First-principles data

substitutional Si on the Ru site at the Σ7(321)[-111] symmetric tilt grain boundary in CsCl-type RuAl, 1.0 solute atoms per nm² by r²SCAN (remark: not checked against measurements) => ΔE_seg, most stable site, referenced to the like site in bulk RuAl (negative for binding) -1.05 eV